Compound, Symmetry, Functional, ωp [eV], "vF,rms [×10⁵ m/s]", Product of electrical resistivity ρ and carrier mean free path λ [×10⁻¹⁶ Ω m²], Minimum plasma frequency [eV], Maximum plasma energy ħω_p [eV], Product of resistivity and electron mean free path along the most favourable axis [×10⁻¹⁶ Ω m²]
BiRhMg₃, Pmma, r2SCAN, 4.96, 8.68, 18.5, 4.08, 6.07, 13.8
ZnMo₂Hf₃, Cmmm, r2SCAN, 4.75, 4.35, 10.0, 3.97, 5.88, 6.43
Ir₂RuSc₃Ge₃, Amm2, r2SCAN, 4.53, 6.18, 15.4, 1.66, 7.47, 5.84
Ga₂Rh₄ScY, P4/mmm, r2SCAN, 2.70, 5.53, 41.0, 2.47, 3.11, 28.9